Calculated properties

1. RbNbCl6 in R-3m, no. 166, (11-20) surface plane, 19.2 Å film: HSE06 hybrid DFT calculated smallest direct gap 3.302 eV
2. USb2O6 in C2/m, sheet, 2 layers: r2SCAN+rVV10+SOC calculated smallest direct gap 1.678 eV
3. Li2SnF6 in P42/mnm, no. 136, (001) surface plane, 9.2 Å film: HSE06 hybrid DFT calculated smallest direct gap 7.852 eV
4. BaAl2Ti2O8 in P-3, no. 147: DFT (PBEsol) calculated smallest direct gap 4.799 eV
5. scheelite-type CsTcO4 in I41/a, (001) surface, 13.9 Å film: HLE16 calculated smallest direct gap 3.459 eV
6. Lu2O2Se in P63/mmc, no. 194: r2SCAN+D3(BJ) calculated smallest direct gap 2.492 eV
7. MgH2OCl2 in Pnma, no. 62, (001) surface plane, 5.6 Å film: v2-sregTM calculated smallest direct gap 4.348 eV
8. FrNa2AsS4 in I-42m, no. 121, (100) surface plane, 3.6 Å film: HSE06 hybrid DFT calculated smallest direct gap 3.026 eV